First-principles data

Calculations on an interfacial N-vacancy–H complex in the coherently strained Al0.25Ga0.75N/GaN(0001) heterostructure (1.0 Å into the Al0.25Ga0.75N from interface 1, the Ga face, (0001), of GaN against Al0.25Ga0.75N) with HSE06 (remark: one site in one model; not checked against measurements) yield a binding energy (positive if bound) relative to interstitial H 5.0 Å into the Al0.25Ga0.75N (Fermi level at the CBM of GaN) of 1.64 eV.